Simulation summary

Compound & System & Theory & Remark & Valence-band maximum (VBM) vs. vacuum above the slab [eV] & Vacuum-aligned CBM (top-side vacuum reference) [eV] \\
\hline
5-layer stack of WSe2 in AbA BcB AbA BcB CbC stacking & anion positions in capital letters, lowest atomic plane first & LDA & not checked against measurements & -5.091 & -4.117 \\
5-layer stack of MoS2 in AbA BcB CaC AcA BaB stacking & anion positions in capital letters, lowest atomic plane first & optB86b-vdW & not checked against measurements & -5.469 & -4.497 \\